Calculated properties

formula  space group  method  result
Hf<sub>4</sub>C<sub>2</sub>BiAs  P-6m2  DFT (r2SCAN)  N_5d(E<sub>F</sub>) of Hf in states/(eV·Hf atom) 0.51; N_2p(E<sub>F</sub>) of C in states/(eV·C atom) 0.084; N_6s(E<sub>F</sub>) of Bi in states/(eV·Bi atom) 0.048; N_6p(E<sub>F</sub>) of Bi in states/(eV·Bi atom) 0.49; N_4s(E<sub>F</sub>) of As in states/(eV·As atom) 0.009; N_4p(E<sub>F</sub>) of As in states/(eV·As atom) 0.26
Pd<sub>4</sub>Pt<sub>7</sub>Sb  C2/m  DFT (r2SCAN)  N_4d(E<sub>F</sub>) of Pd in states/(eV·Pd atom) 1.01; N_5d(E<sub>F</sub>) of Pt in states/(eV·Pt atom) 1.27; N_5s(E<sub>F</sub>) of Sb in states/(eV·Sb atom) 0.15; N_5p(E<sub>F</sub>) of Sb in states/(eV·Sb atom) 0.19
SrIr2Ga2B  P4/mmm  DFT (r2SCAN)  N_4d(E<sub>F</sub>) of Sr in states/(eV·Sr atom) 0.42; N_5d(E<sub>F</sub>) of Ir in states/(eV·Ir atom) 0.73; N_4s(E<sub>F</sub>) of Ga in states/(eV·Ga atom) 0.035; N_4p(E<sub>F</sub>) of Ga in states/(eV·Ga atom) 0.29; N_2p(E<sub>F</sub>) of B in states/(eV·B atom) 0.13
WCrSi<sub>4</sub>  P4/mmm  DFT (r2SCAN)  N_5d(E<sub>F</sub>) of W in states/(eV·W atom) 0.11; N_3d(E<sub>F</sub>) of Cr in states/(eV·Cr atom) 0.13; N_3p(E<sub>F</sub>) of Si in states/(eV·Si atom) 0.029
LiYb2Fe2N3  C2/c  DFT (r2SCAN)  N_5d(E<sub>F</sub>) of Yb in states/(eV·Yb atom) 0.046; N_4f(E<sub>F</sub>) of Yb in states/(eV·Yb atom) 0.62; N_3d(E<sub>F</sub>) of Fe in states/(eV·Fe atom) 0.059; N_2p(E<sub>F</sub>) of N in states/(eV·N atom) 0.033
TaV4W  F-43m  DFT (r2SCAN)  N_5d(E<sub>F</sub>) of Ta in states/(eV·Ta atom) 0.045; N_3d(E<sub>F</sub>) of V in states/(eV·V atom) 0.27; N_5d(E<sub>F</sub>) of W in states/(eV·W atom) 0.040
YGeS  I4/mmm  DFT (r2SCAN)  N_4d(E<sub>F</sub>) of Y in states/(eV·Y atom) 0.37; N_4s(E<sub>F</sub>) of Ge in states/(eV·Ge atom) 0.033; N_4p(E<sub>F</sub>) of Ge in states/(eV·Ge atom) 0.44; N_3p(E<sub>F</sub>) of S in states/(eV·S atom) 0.054
Gd<sub>3</sub>RhAl<sub>3</sub>Ge<sub>2</sub>  P-62m  DFT (r2SCAN)  N_5d(E<sub>F</sub>) of Gd in states/(eV·Gd atom) 0.49; N_4f(E<sub>F</sub>) of Gd in states/(eV·Gd atom) 0.017; N_4d(E<sub>F</sub>) of Rh in states/(eV·Rh atom) 0.28; N_3p(E<sub>F</sub>) of Al in states/(eV·Al atom) 0.15; N_4s(E<sub>F</sub>) of Ge in states/(eV·Ge atom) 0.012; N_4p(E<sub>F</sub>) of Ge in states/(eV·Ge atom) 0.079
Ca<sub>4</sub>Cu<sub>2</sub>Ag<sub>5</sub>  P2/m  DFT (r2SCAN)  N_3d(E<sub>F</sub>) of Ca in states/(eV·Ca atom) 0.32; N_3d(E<sub>F</sub>) of Cu in states/(eV·Cu atom) 0.056; N_4d(E<sub>F</sub>) of Ag in states/(eV·Ag atom) 0.023
Y<sub>2</sub>ScPtAu<sub>2</sub>In<sub>3</sub>  Amm2  DFT (r2SCAN)  N_4d(E<sub>F</sub>) of Y in states/(eV·Y atom) 0.60; N_3d(E<sub>F</sub>) of Sc in states/(eV·Sc atom) 0.76; N_5d(E<sub>F</sub>) of Pt in states/(eV·Pt atom) 0.14; N_5d(E<sub>F</sub>) of Au in states/(eV·Au atom) 0.058; N_5s(E<sub>F</sub>) of In in states/(eV·In atom) 0.022; N_5p(E<sub>F</sub>) of In in states/(eV·In atom) 0.37
Mg<sub>7</sub>Pd  R-3m  DFT (r2SCAN)  N_4d(E<sub>F</sub>) of Pd in states/(eV·Pd atom) 0.088
YZr4Ir5  P4/mmm  DFT (r2SCAN)  N_4d(E<sub>F</sub>) of Y in states/(eV·Y atom) 0.44; N_4d(E<sub>F</sub>) of Zr in states/(eV·Zr atom) 0.57; N_5d(E<sub>F</sub>) of Ir in states/(eV·Ir atom) 0.68